Simulation summary

sodium titanium(III) diphosphate (NaTiP₂O₇) (#14) by r2SCAN+U -> bulk over shear modulus 1.85, longitudinal sound speed 6.21 km/s, transverse sound speed 3.48 km/s, mean sound speed 3.87 km/s, Debye temperature 498 K, minimum lattice thermal conductivity 1.4 W/(m K)